B1 AgBr; r²SCAN; bulk modulus B0 45 GPa; vs expt.: bulk modulus = 40.6 GPa
CoF₆Ru (space group P1̄, no. 2); r2SCAN+U+rVV10; bulk modulus B0 46 GPa
As₄Cl₂O₁₂Sr₃ (space group R3̄, no. 148); r2SCAN+rVV10; bulk modulus B0 94 GPa
Ni₈Ti₃Zn₅ (space group Pm3̄m, no. 221); PBEsol; bulk modulus B0 178 GPa
Co4Ga (space group I4/m); r²SCAN; bulk modulus B0 185 GPa
Co₃Cu₂Y (space group P6/mmm, no. 191); r²SCAN; bulk modulus B0 127 GPa
Fe₂Ru₄Sb₃Sc₂Zr (space group I4/mmm, no. 139); PBEsol; bulk modulus B0 194 GPa
GeSb4Se4 (space group P-3m1); r2SCAN+D4; bulk modulus B0 30 GPa
Ti4Ta (space group P-1); r²SCAN; bulk modulus B0 111 GPa
As₄Fe₃Hf (space group Pm, no. 6); r²SCAN; bulk modulus B0 80 GPa
As₂FeRuV₂ (space group P2₁/m, no. 11); r²SCAN; bulk modulus B0 149 GPa
MnTe₆VW (space group P3m1, no. 156); r²SCAN; bulk modulus B0 23 GPa
C₂Ti₃Zn MAX phase; PBEsol; bulk modulus B0 157 GPa
F₇Mn₂W (space group C2, no. 5); r2SCAN+U; bulk modulus B0 59 GPa
MgO₃V₂ (space group P3̄m1, no. 164); r2SCAN+U; bulk modulus B0 177 GPa
Bi₂CoPb₂Pd₅Se₄ (space group P1, no. 1); r²SCAN; bulk modulus B0 55 GPa
O₃SiV (space group C2/c, no. 15); r2SCAN+U; bulk modulus B0 148 GPa
CK₃NaO₃SSe (space group P1, no. 1); r²SCAN; bulk modulus B0 22 GPa
AsCCr₂ (space group P6₃/mmc, no. 194); PBEsol; bulk modulus B0 221 GPa
B₂C₅LiN (space group Pnma, no. 62); r²SCAN; bulk modulus B0 131 GPa
Ni9Sn (space group Cmmm); r²SCAN; bulk modulus B0 199 GPa
Mn4Co8Ge3P (space group I4/mmm); r²SCAN; bulk modulus B0 218 GPa
Ba₃Ge₂Sn₄ (space group P3m1, no. 156); r²SCAN; bulk modulus B0 40 GPa
AlN₃OTh₂ (space group I4mm, no. 107); r²SCAN; bulk modulus B0 200 GPa
Fe₃Sn₇ (space group Im3̄m, no. 229); r²SCAN; bulk modulus B0 59 GPa
Pb2Cu2O7 (space group Fd-3m); r2SCAN+U; bulk modulus B0 175 GPa
Sr2NiPd6 (space group R-3m); r²SCAN; bulk modulus B0 98 GPa
Cs₂FI (space group R3̄m, no. 166); r²SCAN; bulk modulus B0 15 GPa
Be3SiB2 (space group Pnma); r²SCAN; bulk modulus B0 160 GPa
Hf₁₀Rh₄Zn (space group I4/mmm, no. 139); r²SCAN; bulk modulus B0 148 GPa
Fe₄Ga₂O₉ (space group C2/m, no. 12); r2SCAN+U; bulk modulus B0 169 GPa
As₄Te₄ (space group P2₁/c, no. 14); r²SCAN; bulk modulus B0 9 GPa